Simulation summary

| formula | space group | system | method | average volume per atom [Å³/atom] |
|---|---|---|---|---|
| Be1 F4 Mg1 | #63 | - | r2SCAN+rVV10 | 10.3 |
| Pr4Sc3Rh5O18 | P21 | no spin | r2SCAN meta-GGA | 11.8 |